DFT-r2SCAN run on SrCu6Sn2 [P4/mmm] finished: L* value = 83, CIELAB a* = -3, yellowness (b*) = 7, CIELAB chroma = 8
DFT-r2SCAN run on TiTaMoIr [F-43m] finished: enthalpy of formation = -0.65 eV atom⁻¹
DFT-r2SCAN run on SrRu2Si2 [Fddd, #70] finished: interband imaginary permittivity ε″ at 0.5 eV = 46, interband imaginary permittivity ε″ at 0.75 eV = 22, interband imaginary permittivity ε″ at 1 eV = 27, interband imaginary permittivity ε″ at 1.25 eV = 20, interband imaginary permittivity ε″ at 1.5 eV = 16, interband imaginary permittivity ε″ at 2 eV = 15
r²SCAN+U run on Li3Fe2O6 [C2/m] finished: volume = 9.1 Å3/atom
DFT-r2SCAN run on SnGe2O6 [C2/c, #15] finished: 11 component of the elastic stiffness tensor in Voigt notation = 138 GPa, 12 component of the elastic stiffness tensor in Voigt notation = 57.2 GPa, 13 component of the elastic stiffness tensor in Voigt notation = 19.5 GPa, 22 component of the elastic stiffness tensor in Voigt notation = 146 GPa, 23 component of the elastic stiffness tensor in Voigt notation = 55.0 GPa, 33 component of the elastic stiffness tensor in Voigt notation = 158 GPa
DFT-r2SCAN run on AgIrF6 [C2/m, #12] finished: conduction-band effective mass = 9.40 m₀
r²SCAN+rVV10 run on I [Immm, #71] (remark: metallic, and in good metals electrons carry most of the heat) finished: ratio of bulk to shear moduli (K/G) = 1.76, longitudinal sound velocity vL = 2.66 km s⁻¹, transverse sound velocity = 1.51 km s⁻¹, vm = 1.68 km s⁻¹, Debye characteristic temperature = 146 K, minimum lattice contribution to the thermal conductivity = 0.27 W/mK; vs expt.: I (Cmce): Debye temperature = 106 K (calorimetric, fitted to heat capacity curve)
DFT-HSE06 run on BaCu6Te6Se [P2] finished: computed band gap = 0.21 eV